First-principles data

compound & symmetry & system & functional & 50% thermal conductivity accumulation frequency at 100 nm grain size [cm⁻¹] & 90% thermal conductivity accumulation frequency at 100 nm grain size [cm⁻¹] \\
\hline
BaSrMgP$_2$ (barium strontium magnesium phosphide) & #36 & 600 K & r2SCAN+rVV10 & 51 & 192 \\
tetragonal Nd$_2$MoO$_6$ & #142 & 300 K & DFT (r2SCAN) & 94 & 449 \\
SnB4O7 & Pmn21 & at 600 K & DFT (r2SCAN) & 286 & 702 \\
Zn$_3$BeSe$_4$ (zinc beryllium selenide) & #121 & 600 K & DFT (r2SCAN) & 57 & 120 \\
NaGeNbO$_5$ & #14 & 600 K & DFT (r2SCAN) & 63 & 413 \\
DyCrTeO$_6$ & #163 & 600 K & r2SCAN+U & 85 & 327 \\
β-CsBiS$_2$ & - & 300 K & r2SCAN+rVV10 & 26 & 173 \\
LaCoSeO$_6$ & #149 & 300 K & r2SCAN+U & 99 & 351 \\